Calculated properties

At the the Wannier-Mott model (on r2SCAN's masses and permittivity) level, Al2H3F3 [R32] shows a Wannier-Mott exciton binding energy of 0.654 eV and an exciton radius in the hydrogenic Wannier-Mott model of 4.2 angstrom.